Simulation summary

crystal	space group	system	theory	remark	result
ordered Ta0.5Nb0.5W0.5Mo0.5	F-43m	neutral missing Ta atom (VTa), supercell size: 32 atoms	OFR2	-	N(E) within ~0.4 eV of EF 0.778 states/eV per atom
ordered Hf0.25Ti0.75N	I4/mmm	neutral missing Ti atom (VTi) (site 2 of 2), supercell size: 32 atoms	r2SCAN	-	N(E) within ~0.4 eV of EF 0.371 states/eV per atom
FeGaIrTi	F-43m	(110) face, 10.5-Å-thick slab	LDA	-	work function φ 4.65 eV
AlB2-type B2Hf	-	neutral missing B atom (VB), supercell size: 24 atoms	r2SCAN	-	average outward displacement of the defect's nearest neighbors 0.039 Å; maximum displacement of a host atom from its unrelaxed position 0.039 Å
Ag2Au2Sr	I4/mmm	(100) face, 6.2-Å-thick slab	HSE06	-	work function φ 3.47 eV
Ga2NiPtSr	P4/nmm	neutral missing Ga atom (VGa) (4-fold site), supercell size: 30 atoms	N12	-	N(E) within ~0.4 eV of EF 0.506 states/eV per atom
Au3InMg2Y3	Amm2	(010) face, 13.0-Å-thick slab	PET-OMat-S (machine-learned potential)	-	surface energy 1.14 J m-2
kotulskite (PdTe)	P6_3/mmc	Br substitutional on Te (BrTe), sublattice concentration 1/16	r²SCAN+rVV10	doubtful: it includes the strain energy of another functional's geometry	substitution energy E_sub 0.01 eV
HfSSe	Cm	-	LDA	doubtful: it includes the strain energy of another functional's geometry	formation enthalpy -1.60 eV/atom
Ag3Al2Au3	P-62m	(10-10) face, 12.5-Å-thick slab	PBEsol	-	surface energy 1.24 J m-2
VW	P4/nmm	(101) face, 8.2-Å-thick slab	r²SCAN+SOC	-	work function φ 4.25 eV
Al3Cu2RhZr3	P-62m	-	MACE-MPA-0 (machine-learned potential)	-	Voigt–Reuss–Hill shear modulus 53.05 GPa; E_VRH 137.6 GPa; elastic constant C11 172.1 GPa; elastic constant C12 69.52 GPa; elastic constant C13 94.06 GPa; elastic constant C33 158.1 GPa
SrCa3Ge2	Pmc21	-	r2SCAN	-	atomic volume 29.3 Å^3/atom
Ta3W2Mo	Cmmm	(010) surface, 6.8 Å film	PBEsol+DMFT	-	theoretical electronic band gap 0.00 eV
Ga6Ti5V	Immm	-	r²SCAN+D3(BJ)-ATM	-	theoretical electronic band gap 0.00 eV
La7Pt2Te2	Imm2	Sr substitutional on La (SrLa) (3-fold site), sublattice concentration 1/21	vdW-DF	-	N(E) within ~0.4 eV of EF 1.097 states/eV per atom
Li4PbS4Se2Sn	Cm	-	HSE06	-	atomic volume 23.8 Å^3/atom
ordered In0.25Al0.75P0.75As0.25	Pm	-	GFN1-xTB (tight binding)	-	atomic volume 22.6 Å^3/atom
In3Se2	Fdd2	neutral Se self-interstitial (Se_i), 30-atom simulation cell, In-rich chemical potentials	HSE06	doubtful: it includes the strain energy of another functional's geometry	E_form 1.18 eV
AuSn4	-	slab model of the (001) surface, ~10 Å thick, outermost Sn replaced by In	optB86b-vdW	-	work function φ 4.00 eV
Al2N3Sc	P3m1	neutral missing N atom (VN) (site 4 of 6), 48 atoms per supercell, pure elements as reference	PET-OMat-S (machine-learned potential)	-	E_form 3.98 eV
Ga9SrZn3	P-1	neutral missing Ga atom (VGa) (next to 10 Ga, 1 Sr and 3 Zn), supercell size: 26 atoms	PBEsol	-	N(E) within ~0.4 eV of EF 0.359 states/eV per atom
TaMnCo2	Fm-3m	Mo substituting for Mn, 1 in 8	OFR2	doubtful: it includes the strain energy of another functional's geometry	substitution energy E_sub 1.13 eV
Ac2CsF7	Cmmm	(100) face, 7.8-Å-thick slab	PBEsol	-	ionization potential (IP) 7.35 eV